First-principles data

According to DFT-HSE06, Ag2 Hg1 S2 Se1 Sn1 Te1 (space group P1, #1) has a volume per atom of 27.8 Å^3/atom. According to rev-vdW-DF2, Pb5 Sr1 Te6 (space group C2/m, #12) has a volume per atom of 36.3 Å^3/atom.